{"compound": "Ga₂AlNBi₂", "space_group": "I-4m2", "method": "PBE", "formation energy [eV/atom]": 0.30}
{"compound": "Ru₂RhCoAl₄ intermetallic", "space_group": "P4/mmm", "method": "r2SCAN", "remark": "doubtful: it includes the strain energy of another functional's geometry", "formation energy [eV/atom]": -0.83}